First-principles data

Crystal & System & Method & Lowest unoccupied level of the slab (after the step, with any gaseous product gone, relative to vacuum) [eV] \\
\hline
α-cristobalite SiO2(101) with 4.9 single silanols per nm² & reaction O-Zr(NEtMe)(OH)2* + H2O → O-Zr(OH)3* + HNEtMe (co-reactant's ligand exchange; following O-H* + Zr(NEtMe)4 → O-Zr(NEtMe)3* + HNEtMe and then O-Zr(NEtMe)3* + H2O → O-Zr(NEtMe)2(OH)* + HNEtMe and then O-Zr(NEtMe)2(OH)* + H2O → O-Zr(NEtMe)(OH)2* + HNEtMe; the grafted Zr is bonded to one O and one OH of the surface), 1.63 nm² cell & HSE06-D3(BJ)//r2SCAN+rVV10 & -1.14 \\